Computed values

crystal; space group; system; theory; remark; result
Sc2Te3; P-1; neutral Te vacancy (site 1 of 6), 40-atom cell; DFT-PBEsol; doubtful: the moment doesn't fit the electron count, so bands are partly filled on this k-mesh; "net spin moment of the cell 0.972 μB; largest spin moment on one atom 0.130 μB"
tetragonal SnS2; I41/amd, tetragonal; Sn-site Ru (Ru_Sn), on 1 of 8 sublattice sites; DFT-r2SCAN; -; "net spin moment of the cell 2 μB; largest spin moment on one atom 1.263 μB"
ZrTeS4; -; Sb substituting for S (next to 2 Te and 1 Zr) in a sheet, 1 in 48; DFT-PBEsol; -; "net spin moment of the cell 1 μB; largest spin moment on one atom 0.192 μB"
orthorhombic FePtPd2Ni12; Pmm2, orthorhombic; neutral Ni vacancy (V_Ni) (site 5 of 8), 32-atom host supercell; optPBE-vdW; doubtful; net spin moment of the cell 22.3 μB
orthorhombic BiIO4; Pca21, orthorhombic; O-site P (P_O) (site 2 of 4), on 1 of 16 sublattice sites; r2SCAN+rVV10; -; "net spin moment of the cell 1 μB; largest spin moment on one atom 0.460 μB"
monoclinic InNbO4; -; In-site Si (Si_In), on 1 of 4 sublattice sites; r2SCAN+D3(BJ)-ATM; -; "net spin moment of the cell 1 μB; largest spin moment on one atom 0.385 μB"
monoclinic ordered Cs2Cd0.5Zn0.5Pb; C2/m, monoclinic; Cd-site Au (Au_Cd), on 1 of 4 sublattice sites; r2SCAN+rVV10; -; "net spin moment of the cell 1 μB; largest spin moment on one atom 0.087 μB"
NiO; R-3m; Rh substituting for Ni, 1 in 14; DFT-PBEsol; -; "net spin moment of the cell 1 μB; largest spin moment on one atom 1.311 μB"
Ga2S2Te; I41md; Cl substituting for Te, 1 in 6; DFT-r2SCAN; -; "net spin moment of the cell 1 μB; largest spin moment on one atom 0.143 μB"
half-Heusler TiPtGe; -; Ge-site Mo (Mo_Ge), with 25% molybdenum; DFT-PBEsol; doubtful: the moment doesn't fit the electron count, so bands are partly filled on this k-mesh; "net spin moment of the cell 0.626 μB; largest spin moment on one atom 0.401 μB"
In5Ga3Se8; P3m1; Zn substituting for In (site 5 of 5), 1 in 15; r2SCAN+D3(BJ); doubtful; "net spin moment of the cell 0.125 μB; largest spin moment on one atom 0.014 μB"
triclinic RbSO4F; P-1, triclinic; O-site Cl (Cl_O) (site 4 of 4), on 1 of 16 sublattice sites; DFT (LDA); -; "net spin moment of the cell 1 μB; largest spin moment on one atom 0.375 μB"
hexagonal ordered In0.5Ga0.5Se; P-6m2, hexagonal; Ga-site Sn (Sn_Ga) (next to 1 In and 3 Se), on 1 of 12 sublattice sites; rVV10; doubtful; "net spin moment of the cell 0.333 μB; largest spin moment on one atom 0.043 μB"
tavorite LiCoSO4F; -; Co-site Bi (Bi_Co) (site 1 of 2), on 1 of 4 sublattice sites; DFT (LDA); -; "net spin moment of the cell 8 μB; largest spin moment on one atom 2.379 μB"
trigonal MgZn5Te6; P3m1, trigonal; Te-site Sb (Sb_Te) (site 5 of 6), on 1 of 18 sublattice sites; rSCAN; doubtful; "net spin moment of the cell 0.333 μB; largest spin moment on one atom 0.054 μB"
SiAsS; -; neutral As-on-S antisite in a sheet, 36-atom cell; DFT-PBEsol; -; "net spin moment of the cell 1 μB; largest spin moment on one atom 0.266 μB"
Na2GeHfSe4; P2/m; In substituting for Ge, 1 in 4; HSE12; doubtful; "net spin moment of the cell 0.000 μB; largest spin moment on one atom 0.000 μB"
orthorhombic AcBr2I; Cmcm, orthorhombic; neutral Br vacancy (V_Br), 24-atom host supercell; SCAN; -; "net spin moment of the cell 1 μB; largest spin moment on one atom 0.100 μB"
cubic TaCo4Ag; F-43m, cubic; neutral Ag antisite on the Co site (Ag_Co), 24-atom host supercell; DFT-r2SCAN; doubtful; net spin moment of the cell 20.91 μB
tetragonal CrPd14Ag; P4/mmm, tetragonal; Pd-site In (In_Pd) (site 1 of 5), on 1 of 28 sublattice sites; DFT-PBEsol; doubtful; net spin moment of the cell 4.675 μB
wolframite-type NiMoO4; P2/c; Pb substituting for Ni, 1 in 4; r2SCAN+rVV10; not the ground state; "net spin moment of the cell 6 μB; largest spin moment on one atom 1.683 μB"
rhombohedral LiLa2FeO6; R-3, rhombohedral; Fe-site vanadium, on 1 of 4 sublattice sites; r2SCAN+rVV10; not the ground state; "net spin moment of the cell 9 μB; largest spin moment on one atom 2.451 μB"
triclinic Cs2Al2As2O9; P-1, triclinic; As-site Si (Si_As), on 1 of 4 sublattice sites; r2SCAN+rVV10; -; "net spin moment of the cell 1 μB; largest spin moment on one atom 0.665 μB"
orthorhombic LaGaO3; Pnma; Ca substituting for La, 1 in 8; WC; doubtful: the moment doesn't fit the electron count, so bands are partly filled on this k-mesh; "net spin moment of the cell 0.762 μB; largest spin moment on one atom 0.043 μB"